DFT results

| formula | symmetry | functional | result |
|---|---|---|---|
| monoclinic La2Sn2Y3 | C2/m | DFT-r2SCAN | mean Bader basin volume V_Bader of La 31.1 Å^3; mean Bader basin volume V_Bader of Y 26.7 Å^3; mean Bader basin volume V_Bader of Sn 45.1 Å^3 |
| tetragonal Ag5SnZn | P4/mmm | DFT-r2SCAN | mean Bader basin volume V_Bader of Ag 19.2 Å^3; mean Bader basin volume V_Bader of Zn 13.4 Å^3; mean Bader basin volume V_Bader of Sn 20.8 Å^3 |
| tetragonal FeHf2Ni9 | P4/mmm | DFT-r2SCAN | mean Bader basin volume V_Bader of Hf 11.9 Å^3; mean Bader basin volume V_Bader of Fe 10.3 Å^3; mean Bader basin volume V_Bader of Ni 12.3 Å^3 |
| monoclinic C8H9NS | P21/c | r²SCAN+rVV10 | mean Bader basin volume V_Bader of C 10.4 Å^3; mean Bader basin volume V_Bader of H 5.8 Å^3; mean Bader basin volume V_Bader of N 15.8 Å^3; mean Bader basin volume V_Bader of S 31.6 Å^3 |
| monoclinic Ni7Ta2 | C2/m | DFT-r2SCAN | mean Bader basin volume V_Bader of Ta 13.3 Å^3; mean Bader basin volume V_Bader of Ni 11.4 Å^3 |
| orthorhombic Ca4Sr3 | Immm | DFT-r2SCAN | mean Bader basin volume V_Bader of Sr 35.4 Å^3; mean Bader basin volume V_Bader of Ca 58.6 Å^3 |
| trigonal Cr8Ta3Ti | P3m1 | DFT-r2SCAN | mean Bader basin volume V_Bader of Ti 10.0 Å^3; mean Bader basin volume V_Bader of Ta 15.6 Å^3; mean Bader basin volume V_Bader of Cr 13.2 Å^3 |
| La3CuO | Pnma | DFT-r2SCAN | mean Bader basin volume V_Bader of La 26.7 Å^3; mean Bader basin volume V_Bader of Cu 28.5 Å^3; mean Bader basin volume V_Bader of O 13.5 Å^3 |